{"formula": "cyclo[C(CHC)CHCHCHCH] adsorbed on Rh(111) precovered with 3.0 I per nm²", "case": "simulation cell of 1.01 nm² in the surface plane", "xc": "rev-vdW-DF2", "nearest surface Rh distance from adsorbate C [Å]": 1.93, "longest C–C bond in the adsorbed species [Å]": 1.48}